Simulation summary

ordered Li0.5Na0.5GaS2 (I-4)
functional: revTPSS
directional harmonic mean hole mass ⟨1/m_h*⟩⁻¹: 0.710 m_0

Ba2SrSb2 (P-3m1)
functional: r²SCAN
directional harmonic mean hole mass ⟨1/m_h*⟩⁻¹: 0.327 m_0

SrYInSnO6 (R3)
functional: SOGGA
remark: doubtful
directional harmonic mean hole mass ⟨1/m_h*⟩⁻¹: 2.490 m_0

ordered Cs0.5K1.5S (P-4m2)
functional: LDA
directional harmonic mean hole mass ⟨1/m_h*⟩⁻¹: 2.106 m_0

ZnSiPSb (Cc)
functional: GGA-PBEsol
directional harmonic mean hole mass ⟨1/m_h*⟩⁻¹: 0.179 m_0
Voigt–Reuss–Hill shear modulus: 41.79 GPa
E_Hill: 105.0 GPa
frequency of the highest optical mode at Γ in the computed cell: 457.5 1/cm
Poisson's ratio ν_H in the Hill approximation: 0.257
longitudinal sound speed in the polycrystalline material: 5.297 km s⁻¹

NaGaS2 (P-3m1)
functional: LMBJ
remark: doubtful
directional harmonic mean hole mass ⟨1/m_h*⟩⁻¹: 0.714 m_0

Al4Se3SCl4 (P3m1)
functional: rVV10
directional harmonic mean hole mass ⟨1/m_h*⟩⁻¹: 1.185 m_0
Voigt–Reuss–Hill shear modulus: 13.65 GPa
E_Hill: 34.97 GPa
stiffness matrix element C11: 76.00 GPa
stiffness matrix element C12: 23.37 GPa
stiffness matrix element C13: 7.66 GPa

ordered CuIn0.5Ga0.5O2 (P2/m)
functional: mBJ
remark: doubtful
directional harmonic mean hole mass ⟨1/m_h*⟩⁻¹: 1.397 m_0